Computed values

SrZn2As2 in #164; the study of doping limits (r2SCAN, against HSE06's band edges); E_CBM − E_pin for n-type doping: 0.009 eV; E_pin(p-type) − E_VBM: -0.95 eV
La3YO6 in #148, substitutional Mg on the Y site (MgY); r2SCAN, against HSE06's band edges; donor transition level below the conduction band minimum: 4.41 eV; acceptor ionisation energy (EA − EV): 1.03 eV; depth ΔE of the deepest defect level from the closer of Ec and Ev: 1.03 eV
AlZr4N3 in #194, (10-10) facet; DFT-r2SCAN (remark: on (10−10), next to Zr); H2 dissociation barrier relative to the adsorbed molecule at the r2SCAN level: 0.11 eV; ETS for H2 dissociation in r2SCAN: -0.13 eV
HfNbC2 in R-3m, (10-14) surface; DFT-r2SCAN (remark: on (10−14), N next to Hf, H to C and Hf); NH3 dissociation barrier relative to the adsorbed molecule at the r2SCAN level: 0.95 eV; dissociative adsorption barrier of gas-phase NH3 (r2SCAN): 0.04 eV; ETS for NH3 dissociation in r2SCAN: 0.037 eV
Sc2In4O9 in #165; DFT-r2SCAN; calculated Eg^dir: 3.18 eV
MgMn6Sn6 in #191, (0001) facet; DFT-r2SCAN (remark: on (0001), O next to Mg and Mn, H to Mn); E_ads(dissociated H2O, adjacent fragments, r2SCAN): -1.83 eV
YAl3C3 in #194; DFT-r2SCAN; average volume per atom: 12.5 Å³ per atom
La2ZrO5 in #62; DFT-r2SCAN; bulk modulus B: 144 GPa